First-principles data

DFT (r2SCAN) run on C15 HfW2 (Fd-3m) finished: elongation of the crystal's equilibrium form = 1, Wulff shape flatness = 1, ⟨γ⟩_Wulff = 3.28 J/m2, formation energy E_f of 5 nm NPs = 0.291 eV/atom, equilibrium crystal shape (ECS) sphericity Ψ = 0.98
r2SCAN+rVV10 run on orthorhombic Sc11Ni4Cu9 (Cmmm, no. 65) finished: elongation of the crystal's equilibrium form = 1.01, Wulff shape flatness = 1.001, Wulff area ratio A_{hkl}/A_total for the dominant form = 18 %, ⟨γ⟩_Wulff = 1.66 J/m2, formation energy E_f of 5 nm NPs = -0.075 eV/atom, equilibrium crystal shape (ECS) sphericity Ψ = 0.95
r2SCAN+rVV10 run on monoclinic Cu2AlS3 (Cc, no. 9) finished: elongation of the crystal's equilibrium form = 1.1, Wulff shape flatness = 1.01, ⟨γ⟩_Wulff = 0.775 J/m2, formation energy E_f of 5 nm NPs = -0.632 eV/atom, equilibrium crystal shape (ECS) sphericity Ψ = 0.94
DFT (r2SCAN) run on rhombohedral Zr5In2C3 (R-3m, no. 166) finished: elongation of the crystal's equilibrium form = 1, Wulff shape flatness = 1.01, Wulff area ratio A_{hkl}/A_total for the dominant form = 36 %, ⟨γ⟩_Wulff = 1.844 J/m2, formation energy E_f of 5 nm NPs = -0.620 eV/atom, equilibrium crystal shape (ECS) sphericity Ψ = 0.91